Computed values

TaTiRu10 (Imm2) | HSE12s | near-Fermi-level density of states (DOS, window half-width ≈ 0.4 eV) 0.837 states/eV per atom | mixing energy relative to TaRu5 and TiRu5 in the P-62m structure 2.631 meV atom⁻¹